Simulation summary

Formula	Case	Functional	Remark	Isotropic component of the ¹⁷O hyperfine tensor [MHz]	Smallest-magnitude principal value of the ¹⁷O hyperfine tensor [MHz]	¹⁷O HFC tensor principal value of intermediate magnitude [MHz]	¹⁷O hyperfine tensor eigenvalue of greatest magnitude [MHz]
amorphous InGaZnO4 of low density (5.53 g/cm³)	O atom (neighbours Ga at 1.88 Å (which has 4 O), Zn at 2.02 Å (4 O), Zn at 2.04 Å (4 O), In at 2.23 Å (3 O); 4.66 Å from the defect) at an O vacancy holding one H (charge 0; as H on metal; the missing O was bonded to 3 In and 1 Ga; nearest metals Ga at 1.9 Å, In at 2.6 Å, In at 2.6 Å, In at 3.2 Å and Ga at 3.2 Å)	HSE06 on r2SCAN geometries	not checked against measurements; a learned potential made the glass; this form is never the stable one in HSE06	-52.4	-38.7	-38.8	-79.6